hybrid DFT (HSE06) run on orthorhombic CsDySb₂Te₅ [Pnma] (remark: 4f levels left out) finished: computed minimum direct band gap = 1.11 eV
hybrid DFT (HSE06) run on monoclinic NbSiTaTe₄ [P2₁/c] finished: computed minimum direct band gap = 0.46 eV